Simulation summary

Compound  Space group  System  Theory  Remark  Result
InAg<sub>3</sub>O<sub>2</sub>  R-3m  -  PBE+U  -  calculated VBM–CBM gap 0.00 eV
ordered GaTe<sub>0.5</sub>Se<sub>0.5</sub>  -  sheet, uniaxially strained in-plane by -1%, normal to a shortest lattice vector  r2SCAN  doubtful  ionisation energy 5.65 eV